Calculated properties

According to r2SCAN, substitutional Zn on the Ti site (Zn_Ti) in ramsdellite TiO2 (space group Pnma, No. 62) (1 out of 8) has a net spin magnetic moment per cell of 2 μB and a maximum site-projected spin moment of 0.547 μB.

At the r2SCAN+SOC level, Mo substituting for Cu in Ba2CuO3 (space group Immm) (1 in 5) shows a density of electronic states g(E) within roughly 0.4 eV on either side of the Fermi level of 0.188 states/eV per atom.

At the DD-r2SCANH level, CaGa4O7 (space group C2/c) shows a theoretical largest gap near EF of 6.187 eV and a theoretical E_LUMO − E_HOMO of 6.187 eV.

At the PET-OMAD-S (machine-learned potential) level, Zn6Te5S (space group P31m) shows an incompressibility of 52 GPa.

According to r2SCAN, a tetragonal NiMgSi(1 0 0) slab (space group P4/nmm, No. 129) (film thickness 7.7 Å) has a WF of 4.39 eV.

According to r2SCAN+rVV10, Cu substituting for Fe in V2MoFe (space group P4/mmm) (1 in 8) (remark: doubtful: the reference from which the result counts may be unsound) has an energy of substitution of 0.39 eV.

According to HSE06, a hexagonal GaInV4C2(11-20) slab (space group P-6m2, No. 187) (film thickness 4.4 Å) has a theoretical Eg of 0.00 eV.

According to HSE06, substitutional Ni on the Co site (Ni_Co) in cubic PdCo4Zr (space group F-43m, No. 216) (1 out of 16) has a density of electronic states g(E) within roughly 0.4 eV on either side of the Fermi level of 0.364 states/eV per atom, a spin polarisation near the Fermi level of 9.71 %, a net spin magnetic moment per cell of 27.07 μB and a maximum site-projected spin moment of 2.166 μB.

At the HSE06 level, monoclinic Bi2Pb4IBr (space group P2/m, No. 10) (remark: doubtful: it includes the strain energy of another functional's geometry) shows a mixing energy relative to Pb2BiI and Pb2BiBr in the R-3m structure of 4.044 meV atom⁻¹.

Experimentally, ZrSiO4 (phase not stated) has a density of 4.6 g/cm³ (tetragonal). According to HSE06, orthorhombic ZrSiO4 (space group Pmn21, No. 31) has a density ρ of 4.604 g cm⁻³, a mean nearest-neighbour distance of 1.874 angstrom, a lattice parameter along the a axis of 2.984 angstrom, a cell length b of 9.681 angstrom, a unit cell dimension c of 4.577 angstrom and a mean bond length at the Si site for 6-fold coordination of 1.852 angstrom.

According to PET-OMat-S (machine-learned potential), monoclinic TiZr2Co2Ge4 (space group Cm, No. 8) has a vt (polycrystal) of 2.841 km s⁻¹ and a Debye temperature (elastic) of 375.5 K.

At the MACE-MPA-0 (machine-learned potential) level, rhombohedral FeNb3Zr2 (space group R-3m, No. 166) (remark: doubtful: it relaxed to a cell whose proportions differ from the given one's by over 8%) shows a formation energy per atom of -0.02 eV atom⁻¹.